Computed values

ωB97X-D3(BJ) run on gaseous IrF3(OH)⁻, triplet, anion of: trifluoro(hydroxo)iridium finished: max. bond angle F-Ir-O = 177 deg
ωB97X-D3(BJ) run on gaseous IrOF4, name: tetrafluorooxoiridium finished: max. bond angle F-Ir-O = 115 deg